Calculated properties

Ag2Cs3Cl3Br2 in Fmmm, orthorhombic, substitutional I on the Cl site (I(Cl)) (next to 6 Cs), 1 out of 9 by optB88-vdW (remark: doubtful: it includes the strain energy of another functional's geometry) -> energy of substitution 0.51 eV
Ge5Te6 in C2/m, monoclinic by r²SCAN+rVV10+SOC (remark: doubtful: it includes the strain energy of another functional's geometry) -> E_f 0.00 eV/atom
Cd2Ge2P3As in C2, monoclinic by GAM -> calculated electronic band gap 0.66 eV
HgCdMgS3 in Imm2, orthorhombic, (010) surface, 6.2 Å thin film by r²SCAN+rVV10+SOC -> calculated minimum direct band gap 1.871 eV
In3Pd2 in P-3m1, trigonal, substitutional Ag on the In site (Ag(In)) (11-fold site), 1 out of 27 by SG4 -> D(E) averaged from about 0.4 eV below to about 0.4 eV above E_F 0.269 states/eV per atom
Au4Ga3Sb3 in P3m1, In substituting for Au (site 3 of 4), 1 in 12 by AM05 (remark: doubtful: it includes the strain energy of another functional's geometry) -> energy of substitution 0.86 eV
FeMnS2 in P-4m2, tetragonal by rVV10 (remark: doubtful) -> min. optical phonon freq. at Γ (imag. as negative) 177.9 cm-1
GaPt2CaSi in P4/nmm, tetragonal, (100) surface, 4.1 Å thin film by TM (remark: doubtful) -> D(E) averaged from about 0.2 eV below to about 0.2 eV above E_F 0.535 states/eV per atom